DFT results

formula	space group	system	theory	remark	electron-phonon coupling constant λ	electrons' mean free path at 300 K [nm]
bcc Ba	-	at 3 gigapascals	DFT-r2SCAN	-	0.377	7.279
MgCu2-type YNi2	-	-	DFT-r2SCAN	-	0.157	10.20
rock-salt HfN	-	(110) plane strained biaxially by +2.4%	DFT-PBEsol	-	0.764	5.493
Zr2Ni	I4/mcm, tetragonal	+1.2% axial strain in the [100] direction	DFT-PBEsol	-	0.785	2.244
AlB2-type ScB2	-	[11-20]–[0001] shear strain: +4.5%	DFT-r2SCAN	-	0.324	13.11
Ni3Si	Pm-3m, cubic	at 1.5 gigapascals	DFT-PBEsol	doubtful	0.108	11.02
TiTaMo2	Fm-3m, cubic	-	DFT-PBEsol	-	0.694	4.847
C15 LaPt2	-	-	DFT-PBEsol	-	0.202	9.590